DFT results

## amorphous SiO2 with 4.1 Si-CH3 per nm², reaction MoOCl4 → MoOCl4* (with its Mo=O added across a bond of the surface's Si, which opens), 1.45 nm² cell
r2SCAN+rVV10 results
remark: an unconfirmed saddle; one patch of a glass that a learned potential made; the slab may have a lower form
Mo–O separation at the saddle point for the bond that forms: 2.28 angstrom
O–Si separation at the saddle point for the bond that forms: 1.87 angstrom
O–Si separation at the saddle point for the bond that breaks: 1.83 angstrom
lower bound on the saddle-point imaginary frequency: 44 cm⁻¹

## amorphous Ta<sub>2</sub>O<sub>5</sub> with 4.7 OH/nm², reaction MoOCl4 → MoOCl3* + Cl* (with one of the surface's O pulled off it and onto the Mo), A = 1.27 nm² per cell
r2SCAN+rVV10 results
remark: one patch of a glass that a learned potential made; the slab has a lower form
Mo–O separation at the saddle point for the bond that forms: 1.87 angstrom
Cl–Ta separation at the saddle point for the bond that forms: 3.47 angstrom
Mo–Cl separation at the saddle point for the bond that breaks: 2.57 angstrom
lower bound on the saddle-point imaginary frequency: 36 cm⁻¹